Calculated properties

r²SCAN+rVV10 gives sulvanite Cu3NbTe4 a mean Bader effective charge Q_B of Cu of 0.13 e, a mean Bader effective charge Q_B of Nb of 1.28 e and a mean Bader effective charge Q_B of Te of -0.42 e.

r²SCAN+rVV10 predicts that SiS2 (C2) has a mean Bader effective charge Q_B of Si of 2.67 e and a mean Bader effective charge Q_B of S of -1.33 e.

r²SCAN+U gives Ba2BiCu3O6 (P4/mmm) a mean Bader effective charge Q_B of Ba of 1.54 e, a mean Bader effective charge Q_B of Bi of 1.93 e, a mean Bader effective charge Q_B of Cu of 0.87 e and a mean Bader effective charge Q_B of O of -1.27 e.

DFT (r2SCAN) gives Sc3Rh2PdGa3 (P-62m) a mean Bader effective charge Q_B of Sc of 1.59 e, a mean Bader effective charge Q_B of Rh of -1.60 e, a mean Bader effective charge Q_B of Pd of -1.18 e and a mean Bader effective charge Q_B of Ga of -0.13 e.

DFT (r2SCAN) gives FeNiAl2 (Fm-3m) a mean Bader effective charge Q_B of Fe of -1.75 e, a mean Bader effective charge Q_B of Ni of -1.88 e and a mean Bader effective charge Q_B of Al of 1.82 e.

DFT (r2SCAN) gives Pt2Cu2Au3 (P-1) a mean Bader effective charge Q_B of Pt of -0.24 e, a mean Bader effective charge Q_B of Cu of 0.41 e and a mean Bader effective charge Q_B of Au of -0.11 e.

DFT (r2SCAN) predicts that HgZn2O3 (Fdd2) has a mean Bader effective charge Q_B of Hg of 0.92 e, a mean Bader effective charge Q_B of Zn of 1.29 e and a mean Bader effective charge Q_B of O of -1.17 e.

DFT (r2SCAN) gives SrPd3Si (Imma) a mean Bader effective charge Q_B of Sr of 1.45 e, a mean Bader effective charge Q_B of Pd of -0.68 e and a mean Bader effective charge Q_B of Si of 0.59 e.

DFT (r2SCAN) predicts that Rb2LiIrF6 (Fm-3m) has a mean Bader effective charge Q_B of Rb of 0.91 e, a mean Bader effective charge Q_B of Li of 0.93 e, a mean Bader effective charge Q_B of Ir of 1.69 e and a mean Bader effective charge Q_B of F of -0.74 e.

DFT (r2SCAN) gives SrHfZn4 (P6/mmm) a mean Bader effective charge Q_B of Sr of 1.39 e, a mean Bader effective charge Q_B of Hf of 1.41 e and a mean Bader effective charge Q_B of Zn of -0.70 e.

DFT (r2SCAN) gives Na3Sc(PO4)2 (C2/m) a mean Bader effective charge Q_B of Na of 0.89 e, a mean Bader effective charge Q_B of Sc of 2.20 e, a mean Bader effective charge Q_B of P of 3.87 e and a mean Bader effective charge Q_B of O of -1.58 e.

DFT (r2SCAN) gives YAgIn5 (P4/mmm) a mean Bader effective charge Q_B of Y of 1.49 e, a mean Bader effective charge Q_B of Ag of -0.52 e and a mean Bader effective charge Q_B of In of -0.19 e.

DFT (r2SCAN) predicts that Co5Ni2Rh (Pmmn) has a mean Bader effective charge Q_B of Co of 0.13 e, a mean Bader effective charge Q_B of Ni of -0.11 e and a mean Bader effective charge Q_B of Rh of -0.44 e.

r²SCAN+rVV10 gives BaAlBi2 (P4/nmm) a mean Bader effective charge Q_B of Ba of 1.32 e, a mean Bader effective charge Q_B of Al of 1.08 e and a mean Bader effective charge Q_B of Bi of -1.20 e.

DFT (r2SCAN) predicts that TiNiRhGa (I-4m2) has a mean Bader effective charge Q_B of Ti of 1.44 e, a mean Bader effective charge Q_B of Ni of -0.46 e, a mean Bader effective charge Q_B of Rh of -1.10 e and a mean Bader effective charge Q_B of Ga of 0.11 e.

DFT (r2SCAN) predicts that Rb3Lu(BO3)2 (P-3m1) has a mean Bader effective charge Q_B of Rb of 0.84 e, a mean Bader effective charge Q_B of Lu of 2.26 e, a mean Bader effective charge Q_B of B of 2.39 e and a mean Bader effective charge Q_B of O of -1.60 e.

DFT (r2SCAN) predicts that Y2ZnGa2 (P4/mbm) has a mean Bader effective charge Q_B of Y of 1.52 e, a mean Bader effective charge Q_B of Zn of -0.65 e and a mean Bader effective charge Q_B of Ga of -1.20 e.

r²SCAN+rVV10 predicts that CsLiBaI4 (P21/m) has a mean Bader effective charge Q_B of Cs of 0.84 e, a mean Bader effective charge Q_B of Li of 0.88 e, a mean Bader effective charge Q_B of Ba of 1.52 e and a mean Bader effective charge Q_B of I of -0.81 e.

DFT (r2SCAN) gives Nb5CrRu4 (P4/mmm) a mean Bader effective charge Q_B of Nb of 0.99 e, a mean Bader effective charge Q_B of Cr of -0.29 e and a mean Bader effective charge Q_B of Ru of -1.16 e.

r²SCAN+rVV10 predicts that Sr3Pt2Sb3 (Cmcm) has a mean Bader effective charge Q_B of Sr of 1.37 e, a mean Bader effective charge Q_B of Pt of -1.26 e and a mean Bader effective charge Q_B of Sb of -0.52 e.

DFT (r2SCAN) gives aurostibite (gold diantimonide) a mean Bader effective charge Q_B of Au of -0.66 e and a mean Bader effective charge Q_B of Sb of 0.33 e.

DFT (r2SCAN) predicts that VMo2Mn5B2 (P4/mbm) has a mean Bader effective charge Q_B of V of 0.70 e, a mean Bader effective charge Q_B of Mo of 0.46 e, a mean Bader effective charge Q_B of Mn of 0.08 e and a mean Bader effective charge Q_B of B of -1.00 e.

DFT (r2SCAN) predicts that MgTi2CoIr2Ga2 (P-4m2) has a mean Bader effective charge Q_B of Mg of 1.58 e, a mean Bader effective charge Q_B of Ti of 1.37 e, a mean Bader effective charge Q_B of Co of -0.12 e, a mean Bader effective charge Q_B of Ir of -2.17 e and a mean Bader effective charge Q_B of Ga of 0.07 e.

DFT (r2SCAN) predicts that Zr2Rh3Cu (P-3m1) has a mean Bader effective charge Q_B of Zr of 1.69 e, a mean Bader effective charge Q_B of Rh of -1.09 e and a mean Bader effective charge Q_B of Cu of -0.12 e.